| crystal | symmetry | case | method | remark | result |
|---|---|---|---|---|---|
| BaAg2SiS3Se | P1 | - | r²SCAN | without LO-TO splitting | highest optical phonon frequency at Γ 510 cm-1 |
| La2Ni3Si | P-6m2 | - | SevenNet-l3i5 (machine-learned potential) | - | lowest zone-centre optic mode frequency (negative when imaginary) 63.56 cm-1 |
| CsRbLiRhBr6 | P3m1 | - | r²SCAN | without LO-TO splitting | highest optical phonon frequency at Γ 286 cm-1 |
| K2CdSiSe4 | I-4 | - | HSE06 | - | calculated E_gap 3.00 eV |
| RbYS2 | P6_3/mmc | - | rev-vdW-DF2 | - | lowest zone-centre optic mode frequency (negative when imaginary) 50.34 cm-1 |
| CsLiHgF6 | P3m1 | - | HSE06 | - | mean atomic volume 20.7 Å^3/atom |
| Pb2Sn2SeTe3 | R3m | -1% biaxial strain in the (0001) plane | PBEsol0 | - | calculated E_gap 0.95 eV |
| Ca3GeO5 | P-43m | - | MS1 | - | hole conductivity effective mass (directional harmonic mean) 2.231 m_e |
| Ga4BAs3Sb2 | Cm | - | optB88-vdW | - | calculated E_gap 0.22 eV |
| Sn5S2Te3 | Cm | - | GGA-PBEsol | without LO-TO splitting | highest optical phonon frequency at Γ 207 cm-1 |
| Cu2CdGeS3Se | Cm | - | r²SCAN | - | heat of formation -0.51 eV per atom |
| MnCoNiSn | F-43m | on the lattice of MnCoNiAl | WC | - | electronic density of states near the Fermi level (within about 0.2 eV) 0.863 states/eV per atom; Fermi-surface average of vF 3.238 10⁵ m/s; spin polarisation in the vicinity of the Fermi level -42.04 %; largest atomic spin magnetic moment 2.973 μB |
| Zr4V4SiGe3 | I4mm | - | r²SCAN | - | theoretical density 6.745 g/cc; average nearest-neighbor distance 2.627 Å; lattice parameter along the a axis 5.241 Å; length of lattice vector c 14.61 Å; ⟨d⟩ from the V site to its 8 NNs 2.600 Å |
| AuAlSeS | P2 | - | r²SCAN | - | hole conductivity effective mass (directional harmonic mean) 0.416 m_e; Γ-point frequency of the computational cell's topmost phonon branch 423.1 cm-1; mixing enthalpy with respect to P2/c AuAlS2 and P2/c AuAlSe2 9.000 meV/atom |
| RbCsI2Se6 | Pm | - | TASK | doubtful | hole conductivity effective mass (directional harmonic mean) 1.312 m_e |
| Ni2CuIn | P4/mmm | - | r²SCAN | - | ab-plane electron-phonon resistivity at room temperature 10.47 μΩ cm; phonon contribution to the c-axis resistivity at room temperature 5.090 μΩ cm; electron-phonon coupling strength λ 0.124; average distance an electron travels between collisions at room temperature 20.98 nm |
| LaGeTaO6 | P-31c | - | GGA-PBEsol | - | lowest zone-centre optic mode frequency (negative when imaginary) 75.93 cm-1; average high-frequency dielectric constant 4.440; direction-averaged n(0) 2.107; refractive index difference ne − no -0.142 |
| La2AsSe | R-3m | - | r²SCAN | - | calculated E_gap 0.00 eV |
| CsInSe | Cmcm | - | r²SCAN | - | heat of formation -0.97 eV per atom |
| SnGeSi6 | Pmm2 | at 4 GPa | r²SCAN | without LO-TO splitting | highest optical phonon frequency at Γ 509 cm-1 |
| BaMg2Cu | R3m | - | r²SCAN | - | product of resistivity and electron mean free path in the ab plane 13.40 10⁻¹⁶ Ω m²; ρλ along the c-axis 22.75 10⁻¹⁶ Ω m² |
| HfRhAu2 | P4/mmm | - | BEEF-vdW | - | lowest zone-centre optic mode frequency (negative when imaginary) 68.20 cm-1 |
| AgLaPt | P4/nmm | on the lattice of MgLaPt | r²SCAN | - | average nearest-neighbor distance 3.009 Å; ⟨d⟩ from the Ag site to its 8 NNs 2.998 Å |
| HfZr2Ga3Al6 | Fmmm | - | MS-PBEl | doubtful: the cell isn't fully relaxed | mean atomic volume 17.5 Å^3/atom |